Computed values

An ultrathin sheet of NbWSe4 in Cm, No. 8 (1 monolayer) was studied in r2SCAN+D3(BJ), where its cleavage energy E_cl equals 0.49 J m-2. Within PBE, a Sn dopant on an Al site in Al4As3P in P-43m, No. 215 (substituted fraction x = 1/16) is found to have a lattice parameter a of 5.713 Å, an average of the 4 shortest interatomic distances from the doping site of 2.674 Å and an atomic volume change ΔΩ/Ω_0 of 1.840 %. Within PBE, Ta2Nb2As3P in P1 is found to have an average distance d_avg from Ta to the 6 nearest atoms of 2.608 Å. Within r2SCAN, an ultrathin sheet of MoSeTe in R3m, No. 160 (2-layer slab) (remark: doubtful) is found to have an electron affinity (EA) of 3.44 eV.